CuPTe₃ [P4₂/mnm], -2.25% biaxial strain in (001), no Poisson relaxation
functional: MACE-MPA-0 (machine-learned potential)
E(ε) − E(0): 2.134 meV atom⁻¹
mean in-plane stress σ_∥ (positive = tensile): -0.652 GPa